First-principles data

crystal; space group; case; functional; remark; result
tantalum disilicide; No. 180; nickel impurity atoms dissolved, chemical-potential range limited by precipitation of the pure elements or by vacancies forming spontaneously, without other compounds as competing phases; optB86b-vdW on r2SCAN geometries; "the same calculation in r2SCAN missed its lab check; this route is in doubt"; "Q (V_Ta mechanism, equilibrium, Ta-rich, from the most stable site) 10.43 eV; equilibrium activation energy Q for diffusion via Ta vacancies in the Si-rich limit, measured from its lowest-energy site 7.03 eV"
gaseous Al(CH3O)(CH3)2; -; N2 bath gas at 100 Pa, reactant at 10 Pa; unimolecular rate theory on PBE0-D3(BJ); the same calculation in ωB97M-V missed its lab check on main-group rates; "log10 of the summed rate of all one-step unimolecular decomposition pathways in s⁻¹ at 100 °C -14.8; log10 of the summed rate of all one-step unimolecular decomposition pathways in s⁻¹ at 200 °C -8.6; log10 of the summed rate of all one-step unimolecular decomposition pathways in s⁻¹ at 300 °C -4.7; log10 of the summed rate of all one-step unimolecular decomposition pathways in s⁻¹ at 400 °C -2.0; temperature for a total one-step unimolecular decomposition rate of 0.01 s⁻¹ 400 °C"
neutral He atom interacting with a neutral Cu atom in vacuum; -; lowest electronic state found, head-on collision, vs. center-of-mass energy; scalar-relativistic r2SCAN; not checked against measurements; "classical turning point at 1 eV 1.449 angstrom; classical turning point at 3 eV 1.200 angstrom; classical turning point at 10 eV 0.968 angstrom; classical turning point at 30 eV 0.761 angstrom; classical turning point at 100 eV 0.535 angstrom; classical turning point at 300 eV 0.364 angstrom"
trisilylamine adsorbed on bare β-Ga2O3(010); -; non-dissociative adsorption, θ = 0.73 nm⁻²; HSE06-D3//r2SCAN+rVV10; "not checked against measurements; the surface is metastable, as it has a lower form; at best metastable, as a reacted form is lower in r2SCAN+rVV10"; E_ads (negative for stable adsorption) -2.32 eV
loss of O⁻ from GaO2 on gas-phase electron attachment to leave neutral GaO; -; -; CCSD(T)//ωB97X-D3(BJ); not checked against measurements; 0 K thermochemical limit for the reaction 1.68 eV
Mg:Hf0.5Zr0.5O2 in the antipolar Pbca phase, 3.12 cation% Mg, with compensating V_O on 1.56% of O sites; -; epitaxially strained to the (111) plane of the polar phase at -2% biaxial strain, in its own lowest-energy orientation, single Zr16Hf15MgO63 SQS; PBEsol; not checked against measurements; "pseudocubic short-axis length 4.980 angstrom; intermediate pseudocubic lattice parameter 5.037 angstrom; max(a_pc, b_pc, c_pc) 5.193 angstrom"
bare Co(0001) slab; -; "reaction Ru(tmm)(CO)3 → C7H5O3Ru* + H* (by C-H scission; Ru(tmm)(CO)3 = tricarbonyl(trimethylenemethane)ruthenium) at a full inhibitor layer of acetic acid (bound by AcOH → C2H3O2* + ½ H2; 6.8 per nm²), less one molecule per cell,, cell footprint 1.47 nm², gas pressure set to 10 Pa"; transition-state theory on rev-vdW-DF2//r2SCAN+rVV10; "not checked against measurements; an unconfirmed saddle; assumes that the H is carried off; the inhibitors move aside, over an unknown barrier; the top may be a constrained point on the way into the layer; with estimated vibrations"; "log₁₀ of the net reaction rate per surface site (s⁻¹) at 150 °C, side reactions ignored -12.6; log₁₀ of the net reaction rate per surface site (s⁻¹) at 250 °C, side reactions ignored -10.5; log₁₀ of the net reaction rate per surface site (s⁻¹) at 350 °C, side reactions ignored -9.0"
4H-silicon carbide; -; sodium-for-carbon substitution, 4H structure, Na relaxed to an interstitial-like position next to the vacant hexagonal carbon site, defect charge +3, 1×10²⁰ defects per cm³, excluding scattering by free carriers, mean over crystal directions; r2SCAN + T-matrix and Boltzmann transport; "this method missed its lab check on dopants that give free carriers; the defect's scattering is probably a little low"; "lattice contribution to the thermal conductivity at 200 K 207 W/(m·K); lattice contribution to the thermal conductivity at 400 K 107 W/(m·K); lattice contribution to the thermal conductivity at 600 K 77.8 W/(m·K)"
solid C5H10Ge (SMILES C#[C][Ge]([CH3])([CH3])[CH3]); -; molecular crystal, space group P21, 6 formula units per primitive cell, hypothetical packing copied from the Si analogue; r2SCAN-D4//rev-vdW-DF2; the same calculation in rev-vdW-DF2 missed its lab check on differences between like compounds; "sublimation energy excluding zero-point and thermal contributions 50.9 kJ/mol; approximate solid-to-gas enthalpy change at 298 K (static energy change − 2RT) 46.0 kJ/mol; change in D4 dispersion energy on sublimation (static, gas minus crystal) 30.5 kJ/mol"
Sn-doped polar orthorhombic Hf0.5Zr0.5O2 (Pca2₁) with Sn on 6.25% of cation sites; -; (001) layer biaxially strained by 0%, one Hf15Zr15Sn2O64 quasirandom cell, no configurational averaging; HSE06 on r2SCAN+rVV10 geometries; not checked against measurements; calculated VBM–CBM gap (counting any defect levels) 5.42 eV
amorphous InGaZnO4; -; "O atom (bonded to 2 In and 1 Ga; 3.45 Å from the defect) at an O vacancy holding two H (charge 0; as two H on metals; the missing O was bonded to 2 In and 1 Zn; nearest metals In at 2.0 Å, In at 2.4 Å, Zn at 3.2 Å, Ga at 3.3 Å and Ga at 3.6 Å)"; LAK on r2SCAN geometries; "such values missed their lab check; a learned potential made the glass"; ¹⁷O quadrupole coupling C_Q (eQV_zz/h) 6.00 MHz
h-boron nitride; No. 194; gold interstitial, Δμ_i = 0 for all elements, relative to the elemental phases; r2SCAN+rVV10 with HSE06 band edges; "a lower state may be missing; not checked against measurements"; "formation energy (E_F = E_g/2) 4.70 eV; most stable charge state with the Fermi level at midgap 1 e"
diamond (carbon); -; silicon interstitial; HSE06; "a lower state may be missing; not converged with the cell's size; the host's gap may be too narrow; this method missed its lab check"; "ε(1+/0) − E_v 1.29 eV; E_c − ε(1+/0) 4.01 eV; ε(0/1-) − E_v 2.93 eV; E_c − ε(0/1-) 2.36 eV"
InAs (F-43m) at a substitutional O doping level of 6.6×10²⁰ cm⁻³ (As-site dopant fraction x = 3.7%); -; ordered doping with neutral centers, lattice parameters constrained to undoped r2SCAN+rVV10 values, excluding spin-orbit coupling; r²SCAN; "not checked against measurements; its carriers are neither clearly free nor bound"; "valence-band shift ΔE_v relative to the undoped crystal, aligned at the host cores -0.060 eV; VBM spectral weight 91 %; fraction of the valence band edge state on oxygen 0.9 %"
gas-phase dissociation Hf(OtBu)4⁻ → Hf(OtBu)3 + OtBu⁻; -; -; ωB97M-V//ωB97X-D3(BJ); "not checked against measurements; the ion is at best metastable"; energy change on dissociation at 0 K 2.92 eV
gaseous TaCl(OMe); -; name: chloro(methoxo)tantalum; ωB97X-D3(BJ); a ground state's spin is unsure; "Ta–Cl distance 2.299 angstrom; Ta–O distance 1.845 angstrom; θ_Cl-Ta-O 180 deg"
antipolar o-ZrO2 (Pbca) containing 6.25% Y and 3.12% Ce on a cation basis plus compensating V_O on 1.56% of the O sublattice; -; fully relaxed Zr29Y2CeO63 supercell, one special quasi-random structure; HSE06 on r2SCAN+rVV10 geometries; not checked against measurements; energy relative to the polar orthorhombic Pca2_1 phase -3.0 meV per formula unit
alpha-aluminum oxide; -; arsenic interstitial; r2SCAN with HSE06 band edges; "a lower state may be missing; the guest may have taken a host atom's site; the host's gap may be too narrow"; "ε(1-/3-) − E_v 6.08 eV; E_c − ε(1-/3-) 2.03 eV"
Si; Fd-3m; cleavage through a sheet of N on Si sites in the (111) plane, 1.95 N per nm² or 1 per 4 primitive cells of the plane, neutral cell, cut between atomic planes 2.36 Å apart; r²SCAN; -; "decohesion energy without relaxation at a separation of 2.2 Å beyond the equilibrium interplanar spacing 2.958 J m⁻²; unrelaxed W_sep at large separation 3.102 J m⁻²"
wurtzite AlN; P63mc; vacancy of N next to interstitial H, charge 0, Cs symmetry; r²SCAN; -; "⟨d(H–Al)⟩ over 2 Al neighbors of the defect H 1.633 angstrom; net integrated spin magnetization 0 μ_B"
hcp-Ru asymmetric 70° (10 -6 -4 1)/(8 -6 -2 -9) grain boundary with S impurities; -; lowest-energy configuration found, 3.97 solute atoms/nm²; r2SCAN + Landauer transport; "this method missed its lab check on pure metals' clean boundaries; the solute changed the boundary's structure; a lower structure may exist"; "excess specific resistance relative to the clean boundary 0.090 fΩ m²; resistance–area product (RA) 0.849 fΩ m²; mean electron reflection probability for incidence from the (10 -6 -4 1) grain 54.5 %; mean electron reflection probability for incidence from the (8 -6 -2 -9) grain 60.0 %; area-normalized Landauer conductance 0.6744 ×10¹⁵ S/m²"
loss of Cl⁻ from GeCl3Br on gas-phase electron attachment to leave neutral GeCl2Br; -; -; CCSD(T)//ωB97X-D3(BJ); not checked against measurements; 0 K thermochemical limit for the reaction 0.26 eV
amorphous SiO2 with a surface OH density of 4.1 nm⁻²; -; "etch step (*O)2SiF2 + CF2(g) → (*O)SiF2-CF2-*O (CF2 inserting into the Si-O back bond; once the site has reacted with 1 HF), reactant geometry around one Si of the site: r(Si-F) = 1.57, 1.58 Å, r(Si-O) = 1.59, 1.61 Å, the 1.61 Å bond dissociates, in-plane cell area 1.45 nm²"; transition-state theory on r2SCAN+rVV10; "this method missed its lab check on barriers; one patch of a glass that a learned potential made; one site of one small amorphous model; the surface is metastable, as it has a lower form"; "log10 of the reaction rate per free site in s⁻¹ from the gas phase at 1 Torr and 25 °C -3.9; log10 of the reaction rate per free site in s⁻¹ from the gas phase at 1 Torr and 250 °C -1.8; log10 of the reaction rate per free site in s⁻¹ from the gas phase at 1 Torr and 600 °C -0.6; log10 of the elementary-step rate constant in s⁻¹ from the adsorbed state at T = 25 °C 1.3; log10 of the elementary-step rate constant in s⁻¹ from the adsorbed state at T = 250 °C 5.6; log10 of the elementary-step rate constant in s⁻¹ from the adsorbed state at T = 600 °C 7.8"
CH3OH* → CH2OH* + H* on Mo(110) already carrying 6.2 × 10¹⁴ Br adatoms/cm²; -; slab cell with a surface area of 1.12 nm²; rev-vdW-DF2; -; "TS C···H distance (bond cleavage) 1.48 angstrom; ν_imag of the transition state (magnitude, slab frozen) 1111 1/cm; Bader charge on the adsorbate in the transition state (net) -0.32 e; E_ZPE(TS) − E_ZPE(IS) -0.16 eV"
(22-41) twin interface in MoP (WC type); -; -; RPBE; not checked against measurements; W_sep 2.64 J m⁻²
Cu substituting for Si at the (110) twin boundary in MnP-type NiSi; -; 1.47 solute atoms per nm²; r²SCAN; not checked against measurements; segregation energy from the same sort of site in bulk NiSi (negative if bound) at the most stable site -0.66 eV
baddeleyite-type hafnia; -; palladium-for-hafnium substitution, spin state with total moment 1 μB for defect charge -3 and 0 μB for defect charge -4; DD-r2SCAN; it has rearranged away from the named sites; "mass-weighted structural difference ΔQ = (Σ m_i ΔR_i²)^½ between charge states -3 and -4 12.91 amu^½ Å; largest single-atom relaxation between charge states -3 and -4 1.10 angstrom"
vacancy on an inner site of N in free-standing monolayer WSi2N4; -; -; HSE06; such sites, shapes and spins missed their lab check; "spin magnetic moment per supercell, charge state +1 0.0 μ_B; spin magnetic moment per supercell, charge state 0 1 μ_B; spin magnetic moment per supercell, charge state -1 2 μ_B; spin magnetic moment per supercell, charge state -2 1 μ_B"
non-crystalline In-Ga oxide of metal composition In:Ga = 1:1; -; O atom (bonded to 2 In and 1 Ga at 1.87 to 2.11 Å), pristine structure from quench run 4; HSE06 on r2SCAN geometries; "such values missed their lab check; a learned potential made the glass"; ¹⁷O quadrupole coupling C_Q (eQV_zz/h) 6.69 MHz
Σ51 [1-10](117) symmetrical tilt grain boundary in face-centered cubic silver; -; -; r²SCAN; -; distance from the center of the largest interstitial hole to the nearest nucleus 2.23 angstrom
cobalt aluminide; No. 221; neutral cobalt vacancy, with pure cobalt as the reservoir for the removed atom; RPBE on rescaled r2SCAN geometries; "not checked against measurements; run without spin, though r2SCAN would give the crystal moments"; energy of formation 0.94 eV
F on O's site in amorphous In-Ga-Zn oxide (In:Ga:Zn = 2:1:1); -; at an O site originally bonded to Ga at 1.87 Å, In at 2.10 Å, In at 2.25 Å, Fermi level at the conduction band minimum, against ½F2 and ½O2; DD-PBE0; "a learned potential made the glass; not checked against measurements; one site in one model"; "formation energy at charge +1 -0.82 eV; formation energy at charge -1 0.43 eV"